Calculations on Te2SO7 [Pmn21] with hybrid DFT (HSE06) yield a calculated layer band gap of 4.88 eV. With DFT (r2SCAN), we obtain for the Pt5La(0001) surface [P6/mmm] (terminated by 3 Pt over LaPt2) a work function of 5.47 eV.